Computed values

Task: estimate the DFT (r2SCAN) result for monoclinic Ti6C2O3N (C2/m).
Answer: ε″ (interband, 0.5 eV) 28, ε″ (interband, 0.75 eV) 9.7, ε″ (interband, 1 eV) 5.5, ε″ (interband, 1.25 eV) 11, ε″ (interband, 1.5 eV) 13 and ε″ (interband, 2 eV) 14

Task: estimate the DFT (r2SCAN) result for TlCaO2Br (P21/m).
Answer: effective hole mass parallel to b 1.8 m₀, m*_h (2° off [101]) 3.1 m₀ and m*_h (9° off [10−1]) 4.2 m₀

Task: estimate the DFT (r2SCAN) result for tetragonal zinc fluoroberyllate (ZnBeF4) (I-4).
Answer: effective hole mass parallel to the ab plane 18 m₀ and hole effective mass along c 16 m₀

Q: What does DFT (r2SCAN) give for tetragonal Pt2PrB2C (I4/mmm)?
A: The volume-normalized absorption cross section of a small nanosphere in water (400–700 nm) is 15 μm²/μm³ and the volume-normalized absorption cross section of a small nanosphere in water (700–1350 nm) is 9.7 μm²/μm³.

Q: What does DFT (r2SCAN) give for triclinic InPtF6 (P-1)?
A: The magnetic ordering temperature in the mean-field approximation is 4.4 K, the Curie–Weiss temperature is -3.5 K, the width of the magnon spectrum is 2.7 meV and the max. magnon speed is 1.9 km/s.

Task: estimate the r2SCAN+rVV10 result for rhombohedral InLaNa2Cl6 (R3).
Answer: volume per atom 28.5 Å^3/atom

Task: estimate the DFT (r2SCAN) result for monoclinic Sc6PTe3Se2 (C2/m).
Answer: average interband ε₂ between 800 and 2500 nm 18

Q: What does r2SCAN+rVV10 give for orthorhombic Ba3Te2Se (Immm)?
A: The formation energy relative to the convex hull is 17 meV/atom, the cohesive energy E_c is 4.59 eV per atom, the density ρ is 5.07 g cm⁻³ and the spin-orbit-corrected formation energy per atom is -2.187 eV per atom.

Q: What does r2SCAN+rVV10 give for orthorhombic CuGdFrS3 (Cmcm)?
A: The E_form is -1.47 eV per atom.

Q: What does DFT (r2SCAN) give for rhombohedral Ag2Pd6BAs (R-3)?
A: The E_form is -0.21 eV per atom.

Task: estimate the DFT (r2SCAN) result for hexagonal Zn2AgMg3Y3 (P-62m).
Answer: ε″ (interband, 3 eV) 7.8 and ε″ (interband, 5 eV) 5.9

Q: What does hybrid DFT (HSE06) give for trigonal CdCaCs2I6 (P-3m1)?
A: The calculated minimum direct band gap is 3.23 eV, the calculated energy gap including spin-orbit interaction is 2.98 eV and the calculated min. direct gap (incl. SOC) is 3.06 eV.